Calculated properties

We ran r2SCAN+rVV10 on the band of the N-H stretch of weakly hydrogen-bonded NH bonded to three Al (2 modes per cell) at the reacting site before the step N-H* + SiMe3(NMe2) → N-SiMe3* + HNMe2 on (10-10) surface of AlN with one NH2 group bonded to each outermost aluminum and one hydrogen atom to each outermost nitrogen (0.9 nm² cell) (remark: rough for a hydrogen-bonded group) and found that its anharmonic frequency (Morse estimate) is 3123 1/cm.

We ran r2SCAN+rVV10 on the band of the O-H stretch of hydrogen-bonded OH bonded to Si (one mode per cell) at the reacting site after the step O-H* + O-SiCl3* → (O)2SiCl2* + HCl (earlier: SiCl4 binds at O-H and loses Cl as HCl) on amorphous SiO2 surface model (OH coverage = 4.1 nm⁻²) (1.5 nm² cell) (remark: such values missed their lab check in r2SCAN+rVV10; one small patch, and a learned potential made the glass; the product may have lower forms; rough for a hydrogen-bonded group) and found that its anharmonic frequency (Morse estimate) is 3482 1/cm.